DFT results

Si3GeS4Se4 (P1, triclinic) by PBEsol (remark: doubtful: it includes the strain energy of another functional's geometry) => energy of mixing from GeSSe and SiSSe in the Pc structure 5.576 meV/atom